{"formula": "N on O's site near the interface of amorphous Al2O3 on β-Ga2O3(-201)", "case": "interface 1, 3.3 Å deep in β-Ga2O3", "xc": "HISS", "remark": "one site in one model; a metastable level in HSE06; an unsure charge correction; the same calculation in HSE06 missed its lab check", "(+4/+3) charge transition level above the VBM of β-Ga2O3 [eV]": 1.31}
{"formula": "H interstitial in the interfacial region of amorphous SiO2 on the (-201) surface of β-Ga2O3", "case": "5.2 Å into the β-Ga2O3 from interface 1, bonded to 1 O at charge +1, bonded to 1 Ga at charge -1", "xc": "r²SCAN", "remark": "one site in one model; a metastable level in HSE06; the H stays a proton, with its electrons on the stack's own atoms; the same calculation in HSE06 missed its lab check", "(0/-1) charge transition level above the VBM of β-Ga2O3 [eV]": 2.29}